Simulation summary

We ran r2SCAN on an O atom (bonded to 1 In, 1 Ga and 1 Zn; 4.00 Å from the defect) at interstitial H (charge -1; as a hydroxyl; nearest metals Zn at 2.5 Å, In at 2.7 Å, Ga at 2.9 Å, In at 3.0 Å and In at 3.0 Å) in melt-quenched amorphous InGaZnO4 (quench rate 270 K/ps) (remark: such values missed their lab check; a learned potential made the glass; it may ionize in a larger cell; metals trap two of the electrons, and in HSE06 such forms are almost never as stable as charge +1) and found that its ¹⁷O quadrupolar coupling constant C_Q is 5.40 MHz and its quadrupolar asymmetry parameter ηQ is 0.62.

When an O atom (bonded to 4 In; 2.66 Å from the defect) at an O vacancy holding two H (charge 0; as two H on metals; the missing O was bonded to 4 In; nearest metals In at 2.1 Å, In at 2.4 Å, In at 2.7 Å, In at 2.8 Å and In at 3.5 Å) in amorphous In2O3 is calculated with r2SCAN (remark: such values missed their lab check; a learned potential made the glass; includes a lasting rearrangement of the glass), the ¹⁷O quadrupolar coupling constant C_Q is 2.08 MHz and the quadrupolar asymmetry parameter ηQ is 0.43.

We ran r2SCAN with semicore states on an O atom (bonded to 2 In and 2 Zn at 2.01 to 2.31 Å) in amorphous In-Zn oxide (In:Zn = 1:1) (defect-free, quenched sample 2) (remark: such values missed their lab check; a learned potential made the glass) and found that its ¹⁷O quadrupolar coupling constant C_Q is 2.99 MHz.